CuMoC2O4NH5 (space group P-1) by r²SCAN → volume 10.9 Å³ per atom
In3Mg2Sn4 (space group C2/m) by r²SCAN → volume 26.7 Å³ per atom
Li2ZrCl6 (space group R-3) by r2SCAN+rVV10 → volume 22.3 Å³ per atom
MoRh9Ti2 (space group P4/mmm) by r²SCAN → volume 14.0 Å³ per atom